First-principles data

r²SCAN predicts that Zr2Fe2Ni5 in C2/m has a bulk modulus K of 176 GPa.